Calculated properties

formula & space group & system & theory & E_vac − E_VBM [eV] & experiment \\
\hline
rhombohedral ordered In1.5Al0.5O3 & R-3, No. 148 & (21-34)-oriented surface, In2O3-terminated, with In2Al2O6 beneath, from the bulk band edges & r2SCAN meta-GGA & 6.38 & - \\
Ca3PI3 & I4132 & (310) surface, ending in half a plane of Ca2P2I2 over Ca, from the bulk band edges & r2SCAN+rVV10 & 5.05 & - \\
monoclinic barium aluminum selenide Ba3Al2Se6 & C2/c, No. 15 & (11-1)-oriented surface, Se-terminated, with Ba beneath, from the bulk band edges & r2SCAN+rVV10 & 5.09 & - \\
orthorhombic SrTiSi2O7 & Cmcm, No. 63 & (010)-oriented surface, Sr-terminated, with 4 O beneath, from the bulk band edges & r2SCAN meta-GGA & 6.04 & - \\
tetragonal barium magnesium phosphide BaMg2P2 & I4/mmm, No. 139 & (103)-oriented surface, Mg-terminated, with P beneath, from the bulk band edges & HSE06 hybrid DFT & 4.08 & - \\
PbF2 & Fm-3m & (110) surface, ending in half a plane of PbF2 over PbF2, from the bulk band edges & r2SCAN meta-GGA & 6.76 & - \\
triclinic sodium molybdenum chloride NaMo6Cl13 & P-1, No. 2 & (001)-oriented surface, Na-terminated, with Cl beneath, from the bulk band edges & r2SCAN+U+rVV10 & 6.28 & - \\
zinc-blende beryllium sulfide & F-43m, No. 216 & (110)-oriented surface, BeS-terminated, with BeS beneath, from the bulk band edges & HSE06 hybrid DFT & 7.08 & - \\
wurtz-kesterite Ag2CdSnS4 & - & (010)-oriented surface, AgCdS2-terminated, with SnS beneath, from the bulk band edges & HSE06 hybrid DFT & 6.45 & - \\
BaTeF6 & Fdd2 & (110) surface, ending in 2 F (out of 3 F) over half a plane of F, half a plane of Te, BaF, F, F, half a plane of F, F (out of 3 F) and 2 F, from the bulk band edges & r2SCAN meta-GGA & 8.81 & - \\
orthorhombic Ag2GeSe2S & Cmc2_1, No. 36 & (110)-oriented surface, SeS-terminated, with Ge beneath, from the bulk band edges & r2SCAN+rVV10 & 5.57 & - \\
CuMnInTe3 & Cm & (010) surface, ending in CuMnInTe3 over CuMnInTe3, from the bulk band edges & r2SCAN+rVV10 & 5.06 & - \\
monoclinic yttrium molybdenum oxide Y2Mo4O15 & P2_1/c, No. 14 & (010)-oriented surface, O-terminated, with O, O, Mo, O and O beneath, from the bulk band edges & r2SCAN meta-GGA & 8.98 & - \\
CaNiCoF6 & P42nm & (110) surface, ending in 2 F over F, from the bulk band edges & r2SCAN+U & 7.35 & - \\
orthorhombic manganese tin sulfide Mn2SnS4 & Cmmm, No. 65 & (110)-oriented surface, terminated by a half layer of Mn, with 2 S beneath, from the bulk band edges & r2SCAN meta-GGA & 4.56 & - \\
orthorhombic strontium tin sulfide Sr2SnS5 & P2_12_12, No. 18 & (100)-oriented surface, terminated by a half layer of Sr2S2, with S beneath, from the bulk band edges & r2SCAN meta-GGA & 4.65 & - \\
orthorhombic Bi2OS2 & Cmc2_1, No. 36 & (100)-oriented surface, Bi2OS2-terminated, with Bi2OS2 beneath, from the bulk band edges & r2SCAN meta-GGA & 4.99 & - \\
C26H36Cd2N2S6 & P-1 & (001) surface, ending in S (out of CS) over H, CdH2 (out of CdCH6), C, 2 C, C, HS, 2 C, 2 C, HS, H, C, 2 C, C, CdCH6, H, CS and CNH2, from the bulk band edges & r2SCAN+rVV10 & 5.13 & - \\
hexagonal Bi2Si3O9 & P6_3/m, No. 176 & (10-11)-oriented surface, SiO-terminated, with O beneath, from the bulk band edges & r2SCAN meta-GGA & 5.93 & - \\
Rh2O3(II)-type indium oxide & - & (100)-oriented surface, O-terminated, with In beneath, from the bulk band edges & HSE06 hybrid DFT & 6.96 & In2O3 (Ia-3): ionisation energy = 8.15 eV \\
SiO2 & Fd-3m & (111) surface, ending in half a plane of O over Si, from the bulk band edges & HSE06 hybrid DFT & 11.39 & SiO2 (amorphous): ionisation energy = 9.4 eV \\
monoclinic ordered GeTe0.2Se0.8 & C2/m, No. 12 & (31-2)-oriented surface, Ge5TeSe4-terminated, with Ge5TeSe4 beneath, from the bulk band edges & HSE06 hybrid DFT & 4.02 & - \\
Ca2Fe3O8 & P-1 & (01-1) surface, ending in O over O and Ca, from the bulk band edges & HSE06 hybrid DFT & 6.65 & - \\
SrZn2As2 & P-3m1 & (10-11) surface, ending in Zn over As, from the bulk band edges & HSE06 hybrid DFT & 3.89 & - \\